Rh3Zn (I4/mmm), indium replacing zinc, substitution level 1/8 by r²SCAN -> substitution energy 0.1 eV
sulvanite-type Cu3TaTe4, bismuth replacing tellurium, substitution level 1/16 by HSE (remark: doubtful: it includes the strain energy of another functional's geometry) -> substitution energy 2.2 eV
PdNi6 (I4/mmm), cadmium replacing palladium, substitution level 1/5 by GGA-PBEsol -> substitution energy 0.1 eV
SrPdTe (P63/mmc), I substituting for Te, 1 in 18 by HSE (remark: doubtful) -> substitution energy 1.8 eV
CaIn2Ge2 (P-3m1), sodium replacing calcium, substitution level 1/6 by WC (remark: doubtful: it includes the strain energy of another functional's geometry) -> substitution energy 1.4 eV
Ti2Pd3Ag (P4mm), platinum replacing silver, substitution level 1/4 by rSCAN (remark: doubtful: it includes the strain energy of another functional's geometry) -> substitution energy -1.5 eV
K2NbSnO6 (Fm-3m), bismuth replacing niobium, substitution level 1/4 by HSE (remark: doubtful: it includes the strain energy of another functional's geometry) -> substitution energy 8.3 eV
ordered ZrI0.5Br2.5 (Amm2), tellurium replacing iodine, substitution level 1/4 by HSE06+D3(BJ) -> substitution energy 1.0 eV
P-Ti3AlC, magnesium replacing aluminum, substitution level 1/8 by r²SCAN+SOC -> substitution energy 1.2 eV
HfTa3C4 (I4/mmm), Nb substituting for Ta (site 1 of 2), 1 in 12 by PET-OMat-S (machine-learned potential) -> substitution energy 0.2 eV
rhombohedral Ba2BiTaO6, lanthanum replacing barium, substitution level 1/8 by r²SCAN+D3(BJ) -> substitution energy 0.2 eV
Te2Br (Pnma), chlorine replacing bromine (site 2 of 2), substitution level 1/16 by DFT-LDA -> substitution energy 0.0 eV